{"formula": "Cs₂NaPCl₆", "sg": "Fm3̄m", "xc": "r2SCAN with spin–orbit coupling", "valence-band spin-splitting energy [meV]": 0.00, "k-linear spin-splitting coefficient of the valence band [eV Å]": 0.00, "conduction band spin-splitting energy [meV]": 0.00, "spin-splitting parameter α of the conduction band [eV Å]": 0.00}